| compound | symmetry | system | functional | result |
|---|---|---|---|---|
| NbMoSi₂C₄ | P3m1 | - | MACE-MPA-0 (machine-learned potential) | shear modulus (VRH average) 67.83 GPa; Young's modulus (Voigt–Reuss–Hill average) 179.5 GPa; C11 291.1 GPa; C12 103.0 GPa; C13 132.9 GPa; C33 210.4 GPa |
| Fe₂ZrGe₂ | I4/mmm | - | PET-OMat-S (machine-learned potential) | shear modulus (VRH average) 50.80 GPa; Young's modulus (Voigt–Reuss–Hill average) 137.3 GPa; C11 222.2 GPa; C12 101.7 GPa; C13 138.3 GPa; C33 181.4 GPa |
| AgAlHfSe₄ | I4̄ | - | PET-OMAD-S (machine-learned potential) | shear modulus (VRH average) 10.49 GPa; Young's modulus (Voigt–Reuss–Hill average) 27.83 GPa; C11 35.53 GPa; C12 15.92 GPa; C13 25.37 GPa; C33 44.02 GPa |
| KSnBi | P63mc | - | DFT-PBEsol | shear modulus (VRH average) 12.11 GPa; Young's modulus (Voigt–Reuss–Hill average) 30.51 GPa; C11 42.48 GPa; C12 16.56 GPa; C13 12.82 GPa; C33 27.12 GPa |
| C7H5I2NO2 | P-1 | - | rVV10 | shear modulus (VRH average) 5.83 GPa; Young's modulus (Voigt–Reuss–Hill average) 15.49 GPa; Poisson's ratio ν_H in the Hill approximation 0.328 |
| ordered Ga₀.₅Al₀.₅P₀.₇₅Sb₀.₂₅ | R3m | - | DFT-PBEsol | shear modulus (VRH average) 38.39 GPa; Young's modulus (Voigt–Reuss–Hill average) 97.65 GPa; C11 125.0 GPa; C12 46.22 GPa; C13 37.90 GPa; C33 149.1 GPa |
| Sn₃Sb₂Se₆ | P3̄1m | - | PET-MAD-S 1.6 (machine-learned potential) | shear modulus (VRH average) 20.38 GPa; Young's modulus (Voigt–Reuss–Hill average) 52.43 GPa; C11 60.51 GPa; C12 29.78 GPa; C13 27.00 GPa; C33 81.12 GPa |
| HfWMn4 | P-3m1 | - | MACE-MPA-0 (machine-learned potential) | shear modulus (VRH average) 68.23 GPa; Young's modulus (Voigt–Reuss–Hill average) 184.0 GPa; C11 304.0 GPa; C12 160.6 GPa; C13 149.8 GPa; C33 293.7 GPa |
| HfCoPdIn | P-43m | - | MACE-MPA-0 (machine-learned potential) | shear modulus (VRH average) 37.83 GPa; Young's modulus (Voigt–Reuss–Hill average) 104.0 GPa; highest Γ-point phonon frequency of the simulation cell 181.6 cm^-1; relative energy vs. F4̄3m ordering -41.80 meV per atom; Poisson's ratio ν_H in the Hill approximation 0.374 |
| CrAlF₆ | Fm3̄m | - | MACE-MPA-0 (machine-learned potential) | shear modulus (VRH average) 67.95 GPa; Young's modulus (Voigt–Reuss–Hill average) 169.3 GPa; C11 267.7 GPa; C12 32.60 GPa; C44 46.29 GPa; Poisson's ratio ν_H in the Hill approximation 0.246 |
| NiAg₆ | I4/mmm | - | MACE-MPA-0 (machine-learned potential) | shear modulus (VRH average) 29.51 GPa; Young's modulus (Voigt–Reuss–Hill average) 79.70 GPa; Poisson's ratio ν_H in the Hill approximation 0.350; polycrystalline longitudinal elastic wave velocity v_l 3.606 km s⁻¹; transverse sound velocity v_t of the polycrystalline aggregate 1.730 km s⁻¹; θ_D from the mean sound velocity 225.3 K |
| Pt₃Ni₂Al | Cmmm | - | SevenNet-0 (machine-learned potential) | shear modulus (VRH average) 54.42 GPa; Young's modulus (Voigt–Reuss–Hill average) 149.6 GPa; Poisson's ratio ν_H in the Hill approximation 0.375; polycrystalline longitudinal elastic wave velocity v_l 4.313 km s⁻¹; transverse sound velocity v_t of the polycrystalline aggregate 1.931 km s⁻¹; θ_D from the mean sound velocity 270.2 K |
| SmTeF | P4/nmm | - | SevenNet-l3i5 (machine-learned potential) | shear modulus (VRH average) 33.41 GPa; Young's modulus (Voigt–Reuss–Hill average) 87.98 GPa; C11 133.8 GPa; C12 74.24 GPa; C13 62.60 GPa; C33 83.67 GPa |
| NaLaTi₂O₆ | P4/mmm | - | SevenNet-0 (machine-learned potential) | shear modulus (VRH average) 83.52 GPa; Young's modulus (Voigt–Reuss–Hill average) 215.8 GPa; C11 302.1 GPa; C12 94.47 GPa; C13 117.6 GPa; C33 295.0 GPa |
| PtCu₁₅ | P6̄m2 | - | EAM (force field) | shear modulus (VRH average) 47.08 GPa; Young's modulus (Voigt–Reuss–Hill average) 125.0 GPa; C11 202.6 GPa; C12 105.1 GPa; C13 58.77 GPa; C33 238.7 GPa |
| Lu₂Zr₂S₇ | Fd3̄m | - | DFT-PBEsol | shear modulus (VRH average) 24.72 GPa; Young's modulus (Voigt–Reuss–Hill average) 67.56 GPa; C11 140.2 GPa; C12 56.38 GPa; C44 17.11 GPa |
| CuCoSnSe₄ | Imma | - | MACE-MPA-0 (machine-learned potential) | shear modulus (VRH average) 27.40 GPa; Young's modulus (Voigt–Reuss–Hill average) 72.10 GPa; Poisson's ratio ν_H in the Hill approximation 0.316; polycrystalline longitudinal elastic wave velocity v_l 4.031 km s⁻¹; transverse sound velocity v_t of the polycrystalline aggregate 2.091 km s⁻¹; θ_D from the mean sound velocity 252.2 K |
| Y₃Hg₄Al₂ | C2/m | - | PET-OMat-S (machine-learned potential) | shear modulus (VRH average) 38.39 GPa; Young's modulus (Voigt–Reuss–Hill average) 96.85 GPa; Poisson's ratio ν_H in the Hill approximation 0.261; polycrystalline longitudinal elastic wave velocity v_l 3.658 km s⁻¹; transverse sound velocity v_t of the polycrystalline aggregate 2.080 km s⁻¹; θ_D from the mean sound velocity 240.8 K |
| Zr₆O₂N | P3̄1m | - | SevenNet-0 (machine-learned potential) | shear modulus (VRH average) 56.85 GPa; Young's modulus (Voigt–Reuss–Hill average) 154.9 GPa; C11 296.0 GPa; C12 154.8 GPa; C13 137.3 GPa; C33 250.8 GPa |
| HfZrO4 | Cmmm | - | SevenNet-0 (machine-learned potential) | shear modulus (VRH average) 86.34 GPa; Young's modulus (Voigt–Reuss–Hill average) 224.8 GPa; Poisson's ratio ν_H in the Hill approximation 0.302; polycrystalline longitudinal elastic wave velocity v_l 6.553 km s⁻¹; transverse sound velocity v_t of the polycrystalline aggregate 3.490 km s⁻¹; θ_D from the mean sound velocity 493.4 K |
| Ga6P2AsSb3 | P3m1 | on the lattice of Al6P2AsSb3 | DFT (r2SCAN) | shear modulus (VRH average) 39.70 GPa; Young's modulus (Voigt–Reuss–Hill average) 97.53 GPa; C11 116.2 GPa; C12 35.42 GPa; C13 23.33 GPa; C33 142.5 GPa |
| SrRuFeP₂ | I4̄m2 | - | PET-OMat-S (machine-learned potential) | shear modulus (VRH average) 45.43 GPa; Young's modulus (Voigt–Reuss–Hill average) 114.7 GPa; C11 189.8 GPa; C12 77.07 GPa; C13 47.85 GPa; C33 80.18 GPa |
| HfSiSe | P4/nmm | - | DFT-PBEsol | shear modulus (VRH average) 86.66 GPa; Young's modulus (Voigt–Reuss–Hill average) 211.8 GPa; C11 239.3 GPa; C12 78.95 GPa; C13 87.62 GPa; C33 169.2 GPa |
| ReMo₃O₁₂ | Im3̄m | - | DFT-PBEsol | shear modulus (VRH average) 122.0 GPa; Young's modulus (Voigt–Reuss–Hill average) 311.6 GPa; C11 599.0 GPa; C12 50.25 GPa; C44 65.88 GPa; Poisson's ratio ν_H in the Hill approximation 0.277 |